We ran r2SCAN on substitutional yttrium on the scandium site (Y_Sc) (site 3 of 5) in scandium copper oxide Sc5Cu5O13 [P1] (10% Y doping) and found that its unit-cell parameter a is 5.775 angstrom, its lattice parameter b is 5.960 angstrom, its lattice parameter c is 8.776 angstrom, its average distance from the impurity site to the 7 nearest atoms is 2.291 angstrom and its change in cell volume per atom is 1.589 %.

We ran r2SCAN on intermetallic SrIrZnSn [R3m] and found that its unit-cell parameter a is 4.433 angstrom, its lattice parameter c is 17.01 angstrom, its D_calc is 7.980 g/cm^3, its mean NN distance is 2.790 angstrom and its minimum interatomic distance is 2.577 angstrom.

When ZrIrCuAl [F-43m] is calculated with r2SCAN, the unit-cell parameter a is 6.287 angstrom, the D_calc is 9.994 g/cm^3, the mean NN distance is 2.723 angstrom and the avg. distance from Al to its 8 NNs is 2.723 angstrom.

When substitutional tungsten on the titanium site (W_Ti) in intermetallic ScTiIr [P31m] (1-in-9 replacement) is calculated with r2SCAN, the unit-cell parameter a is 6.521 angstrom, the lattice parameter c is 4.389 angstrom, the average distance from the impurity site to the 2 nearest atoms is 2.503 angstrom and the change in cell volume per atom is -0.152 %.

When substitutional tungsten on the aluminum site (W_Al) in delafossite AlCuO2 [R-3m] (1-in-13 replacement) is calculated with r2SCAN, the unit-cell parameter a is 2.879 angstrom, the lattice parameter c is 16.94 angstrom, the average distance from the impurity site to the 6 nearest atoms is 2.084 angstrom and the change in cell volume per atom is 2.397 %.

We ran r2SCAN on Al5As5InSb [Pm] and found that its unit-cell parameter a is 5.817 angstrom, its lattice parameter b is 4.119 angstrom and its lattice parameter c is 12.38 angstrom.

We ran r2SCAN on the scandium indium aluminum nitride Sc5In2AlN8 [C222] and found that its unit-cell parameter a is 6.364 angstrom, its lattice parameter b is 8.963 angstrom and its lattice parameter c is 6.370 angstrom.

When substitutional oxygen on the nitrogen site (O_N) (site 2 of 8) in indium gallium aluminum nitride In5Ga2AlN8 [P3m1] (1-in-24 replacement) is calculated with r2SCAN, the unit-cell parameter a is 3.396 angstrom, the lattice parameter c is 22.31 angstrom, the average distance from the impurity site to the 4 nearest atoms is 2.189 angstrom and the change in cell volume per atom is 0.488 %.

When substitutional silicon on the germanium site (Si_Ge) in Cu2GeK2S4 [P2/c] (1-in-4 replacement) is calculated with r2SCAN, the unit-cell parameter a is 7.050 angstrom, the lattice parameter b is 5.337 angstrom, the lattice parameter c is 11.04 angstrom, the average distance from the impurity site to the 4 nearest atoms is 2.143 angstrom and the change in cell volume per atom is -0.986 %.

We ran r2SCAN on substitutional niobium on the tantalum site (Nb_Ta) in hafnium titanium tantalum germanide HfTiTa2Ge2 [I4mm] (1-in-10 replacement) and found that its unit-cell parameter a is 3.826 angstrom, its lattice parameter c is 14.48 angstrom, its average distance from the impurity site to the 12 nearest atoms is 2.887 angstrom and its change in cell volume per atom is 0.003 %.

We ran r2SCAN on Cu substituting for Pd (site 3 of 3) in Fe6CoPd3Ni2 [P4mm] (8.33% Cu) and found that its unit-cell parameter a is 2.669 angstrom, its lattice parameter c is 21.02 angstrom, its average distance from the impurity site to the 12 nearest atoms is 2.653 angstrom and its change in cell volume per atom is -0.632 %.

We ran r2SCAN on Cd substituting for Ga (site 2 of 4) in Ga4Al4AsSb7 [Cm] (8.33% Cd) and found that its unit-cell parameter a is 14.30 angstrom, its lattice parameter b is 4.329 angstrom, its lattice parameter c is 14.96 angstrom, its average distance from the impurity site to the 4 nearest atoms is 2.748 angstrom and its change in cell volume per atom is 0.634 %.